Simulation summary

r²SCAN with HSE06 band edges + a polaron self-interaction correction gives a Na substitutional on Hf in hafnia (Pca21) (best-case growth conditions for incorporation, μ_Na = -2.32 eV and μ_Hf = -9.15 eV with the elemental standard states as zero) (remark: not checked against measurements) a formation energy at the VBM for charge state -2 of 7.40 eV.

r²SCAN+rVV10 gives a short-circuited Al(111)/wurtzite Al0.67Sc0.33N(0001)/Al(111) capacitor (16-cation-plane alloy film, zigzag-chain minority-cation order, Al (fcc) strained to match, abrupt contacts, single-domain state, planes indexed from the contact P points away from) (remark: not checked against measurements; an electrode reconstructed) an avg. cation Bader charge, cation plane no. 13 of 2.23 e, an avg. cation Bader charge, cation plane no. 14 of 2.23 e, an avg. cation Bader charge, cation plane no. 15 of 2.23 e and an avg. cation Bader charge, cation plane no. 16 of 2.06 e.